Q: What does RPBE give for the (100) GaAl₂PAs₂ surface (space group I4̄m2, #119) (8.0 Å film) (remark: doubtful: it includes the strain energy of another functional's geometry)?
A: The specific surface energy is 0.60 J m⁻².

Task: estimate the r2SCAN meta-GGA result for the (001) Al surface (space group Fm3̄m, #225) (8.1 Å film).
Answer: vacuum work function 4.46 eV
As measured, it has a work function of 4.41 eV (fcc, (001) face).